Simulation summary

crystal & symmetry & system & method & remark & result \\
\hline
α-quartz SiO$_2$(0001) with 9.7 geminal silanols per nm², Cl-substituted at 6.3 OH sites per nm² & - & one impact of a neutral 50 eV Ar atom, θ = 0°, aim point 0.1 Å from the topmost Si atom, impact parameters 1.97 Å to Cl at 2.7 Å above the top and 1.32 Å to H at 1.7 Å above the top, T = 0 K, depth positive below the host's topmost atom and negative above & r2SCAN molecular dynamics & one trajectory, not a mean & instantaneous penetration depth of the projectile at 26.5 fs -1.97 Å; instantaneous penetration depth of the projectile at 30.9 fs -1.34 Å; instantaneous penetration depth of the projectile at 39.8 fs -0.35 Å; instantaneous penetration depth of the projectile at 87.7 fs -0.02 Å; instantaneous penetration depth of the projectile at 209 fs -0.85 Å; instantaneous penetration depth of the projectile at 331 fs -2.40 Å \\
diamond cubic Si & Fd-3m & Au on Si's site next to N on Si's site, net spin 2 μB at charge 0 and 1 μB at charge -1 & HISS & the spin is unsure; such values missed their lab check & lattice relaxation energy in charge state 0, starting from the relaxed structure of charge state -1 0.19 eV; Huang–Rhys factor on the q = 0 potential energy surface, starting from the q = -1 structure 11; effective phonon energy at charge 0, 0/-1 configuration coordinate 16 meV; lattice relaxation energy in charge state -1, starting from the relaxed structure of charge state 0 0.16 eV; Huang–Rhys factor on the q = -1 potential energy surface, starting from the q = 0 structure 11; effective phonon energy at charge -1, 0/-1 configuration coordinate 15 meV \\
hcp Ru (11$\bar{2}$4)[1$\bar{1}$00] symmetric tilt grain boundary containing Mg & - & solute coverage of one atom per 0.65 nm² & RPBE & the same calculation in r2SCAN missed its lab check & min E$_{seg}$ vs. substitutional solute in bulk Ru (E$_{seg}$ < 0: segregation favored) -1.01 eV \\
the gas-phase reaction MoH2Cp2 + Si(OCH3)(OSiH3)3 → MoH2(CH3O)Cp + Si(OSiH3)3(cyclo[CHCHCHCHCH]) & - & second reactant: a molecular model of a methoxy group; surface modeled: silica & r2SCAN-D4//ωB97X-D3(BJ) & not checked against measurements; the saddle lies below the separated products & enthalpic barrier at 298 K from infinitely separated reactants along the singlet reaction path 188.7 kJ/mol \\
amorphous indium gallium zinc oxide with an atomic ratio of In:Ga:Zn = 2:3:1 & - & In atom (neighbours O at 2.10, 2.13, 2.16, 2.21, 2.23 and 2.36 Å; nearest metal Ga at 3.03 Å; 4.51 Å from the defect) at an O vacancy with one H 3.0 Å away (charge 0; as H on metal; the missing O was bonded to 2 Ga and 1 Zn; the metals nearest to the vacant site are Zn at 2.1 Å, In at 2.1 Å, In at 2.5 Å, Ga at 3.2 Å and Ga at 3.6 Å) & HSE06 on r2SCAN geometries & not checked against measurements; a learned potential made the glass; this method's Ga and In couplings were 30 to 70% too small in two measured radicals; the isotropic part lacks core polarization; this form is never the stable one in HSE06 & ¹¹⁵In Fermi contact hyperfine coupling 81.8 MHz; ¹¹⁵In A-tensor principal value (smallest by absolute value) 80.2 MHz; ¹¹⁵In hyperfine interaction along the principal axis of second-strongest coupling 80.8 MHz; principal value of A(¹¹⁵In) with the largest magnitude 84.3 MHz \\
free pair of neutral lanthanum and lead atoms & - & lowest electronic state found, head-on collision, vs. center-of-mass energy & scalar-relativistic ωB97M-V & not checked against measurements & minimum internuclear distance at a collision energy of 300 eV 1.056 Å; minimum internuclear distance at a collision energy of 1000 eV 0.792 Å; minimum internuclear distance at a collision energy of 3000 eV 0.582 Å \\
β-Si$_3$N$_4$(0001) surface with 6.0 Si-H and 6.0 NH groups per nm² & - & etch step (*N)2(*NH)SiH + HF(g) → (*N)2SiHF···*NH2 (HF adding across the Si-N back bond (to *NH)), in-plane cell area of 1.50 nm² & r2SCAN+rVV10 & - & highest occupied orbital energy of the initial slab on the absolute vacuum scale -5.15 eV; E$_{LUMO}$ − E$_{vac}$ of the slab before reaction -0.64 eV; Δμ$_z$ per cell (TS − initial surface, z pointing out of the surface) -0.28 e Å \\
amorphous indium gallium zinc oxide with an atomic ratio of In:Ga:Zn = 1:4:1 & - & Ga atom (bonded to 4 O; 3.39 Å from the defect) at an O vacancy holding one H (charge -1; as H on metal; the missing O was bonded to 1 In and 2 Ga; nearest metals Ga at 1.8 Å, Ga at 2.0 Å, In at 2.5 Å, Zn at 3.3 Å and Ga at 3.4 Å) & DFT-r2SCAN & such values missed their lab check; a learned potential made the glass; it may ionize in a larger cell; metals trap two of the electrons, and in HSE06 such forms are almost never as stable as charge +1 & C_Q(⁷¹Ga) 27.2 MHz; asymmetry η$_Q$ of the quadrupole coupling tensor 0.56 \\
freestanding (001)-oriented ZrO$_2$ thin film 6 cation layers thick, cut from the ferroelectric orthorhombic Pca2_1 phase & - & polar direction [001], HCl taken up on top and bottom (1 each per 27 Å² cell), faces identified by the polarization of the freshly cut slab & HSE06 on r2SCAN+rVV10 geometries & not checked against measurements; the film left that phase as it relaxed, and what it became depends on the search & surface excess energy per unit area relative to the parent crystal and gaseous HCl at 0 K, averaged over both sides 0.213 J m⁻²; relative energy (references: bulk monoclinic P21/c and free HCl, 0 K) 121.7 meV per cation \\
amorphous indium gallium zinc oxide with an atomic ratio of In:Ga:Zn = 1:2:1 & - & O atom (bonded to 1 In and 2 Ga; 3.83 Å from the defect) at interstitial H (charge -1; as a hydroxyl; nearest metals Ga at 2.5 Å, In at 2.7 Å, In at 3.0 Å, Ga at 3.1 Å and Zn at 3.1 Å) & DFT-r2SCAN & not checked against measurements; a learned potential made the glass; it may ionize in a larger cell; metals trap two of the electrons, and in HSE06 such forms are almost never as stable as charge +1; without the cell's charged background, about 0.2 eV higher per unit of positive charge; with the core hole its sign may differ & initial-state ΔBE(O 1s) vs. the O mean in the defect-free film 0.18 eV; O 1s binding energy shift in the initial-state approximation, relative to the same atom without the defect 0.02 eV \\
porous organosilicate glass (SiCOH) with a CH3:Si ratio of 2:3 (Si$_{27}$C$_{18}$O$_{45}$H$_{54}$ model) & - & reaction Si-CH3 + H2S → Si-SH + CH4 of one molecule with one Si-CH3 bond, at one 1.84 Å bond picked as typical, with the attacked Si bonded to O at 1.62, O at 1.62, O at 1.64 and C at 1.84 Å, and the leaving C to H at 1.09, H at 1.09, H at 1.10 and Si at 1.84 Å at angles of 111°, 111° and 111° to the bond, before the molecule comes & r2SCAN+rVV10 & the glass is a bond-switching model & partial charge of the attacked silicon from Bader analysis 3.15 e; QTAIM charge of the leaving C atom -0.76 e \\
reaction Co(CH$_2$CHCH$_2$)(CO)$_3$* + O* → Co(CO)$_3$* + CH$_2$CHCH$_2$O* on the Co(0001) surface & - & - & rev-vdW-DF2 & this method missed its lab check; a ligand is bound by another atom than usual; only an estimate, as no saddle converged & activation barrier with respect to the separately adsorbed reactants 1.52 eV \\